DFT results

Formula; Symmetry; Theory; Volume-normalised absorption cross-section of a small spherical particle in water over 400–700 nm [μm²/μm³]; Volume-normalised absorption cross-section of a small spherical particle in water over 700–1350 nm [μm²/μm³]
Pt5Zn2Ga; Pbam; DFT (r2SCAN); 15; 3.0
Ti2Fe2Co2InAl; P-4m2; DFT (r2SCAN); 10; 5.6
Al2 Ge2 In1 Rh1 Sc3; Amm2, orthorhombic; DFT (r2SCAN); 10; 3.9
Al1 Zn3 Zr2; Fmmm, orthorhombic; DFT (r2SCAN); 16; 6.0
Cr1 Ga3 Ru4; I4/mmm, tetragonal; DFT (r2SCAN); 12; 6.1
Cu1 Ir5 Sc6; Immm, orthorhombic; DFT (r2SCAN); 23; 4.0
Al3 Ir2 Mg1; Cmmm, orthorhombic; DFT (r2SCAN); 32; 10
Bi1 N2 S1 Zr4; P-6m2, hexagonal; DFT (r2SCAN); 17; 4.4
Al4 La1 Rh1 Si2; P4/mmm, tetragonal; DFT (r2SCAN); 13; 4.7
Ga1 In6 Sn2; C2/m, monoclinic; DFT (r2SCAN); 4.3; 1.2
Ag1 Hf1 N1 Zr2; P4/mmm, tetragonal; DFT (r2SCAN); 13; 5.3
Fe3 Ti2 Zn1; P63/mmc, hexagonal; DFT (r2SCAN); 13; 4.2